First-principles data

compound; space group; system; theory; cohesive energy [eV per atom]
AlB2-type YB₂; -; -; r2SCAN; 6.12
SnP₂S₆; R3; -; r2SCAN+rVV10; 3.60
cubic SiP₂O₇; Pa-3; -; r2SCAN; 5.60
Ruddlesden-Popper Sr2TiO4; I4/mmm; on the r2SCAN structure; diffusion Monte Carlo; 5.92